First-principles data

Ti3TaSi4 (No. 47); MACE-MPA-0 (machine-learned potential) (remark: without LO-TO splitting); highest-frequency Γ mode without LO–TO splitting 378 cm^-1
titanium(IV) oxide (No. 152); rigid-ion Morse (force field) (remark: without LO-TO splitting); highest-frequency Γ mode without LO–TO splitting 952 cm^-1; vs measured: TiO2 (rutile, P42/mnm): highest zone-centre phonon = 826 cm⁻¹ (Raman-active B2g mode)
ZnSiN2 (R3m), +1.6% biaxial strain in the (0001) plane, other dimensions held; PBE+D3(BJ) (remark: without LO-TO splitting); highest-frequency Γ mode without LO–TO splitting 981 cm^-1
CsCu3S2 (No. 164), -4.5% uniaxial strain along [1-100]; DFT (PBE) (remark: without LO-TO splitting); highest-frequency Γ mode without LO–TO splitting 417 cm^-1